Calculations on the reaction O-[C5H15N2Si]* + Hf(NMe2)4 → O-Hf(NMe2)3* + [C5H15N2Si]NMe2 (Hf(NMe2)4 = tetrakis(dimethylamido)hafnium) at a full inhibitor layer of tris(dimethylamino)(methyl)silane (bound by SiMe(NMe2)3 + H* → SiC5H15N2* + C2H7N; 1.4 per nm²), less one molecule per cell, on amorphous SiO₂ with 4.1×10¹⁴ OH/cm² (surface cell area 1.45 nm², p = 10 Pa) with transition-state theory on HSE06-D3(BJ)//r2SCAN+rVV10 (remark: not checked against measurements; one patch of a glass that a learned potential made; the slab has a lower form; with estimated vibrations) yield a decadic logarithm of the rate coefficient in s⁻¹ for reaction out of the adsorbed state at 250 °C of -9.1.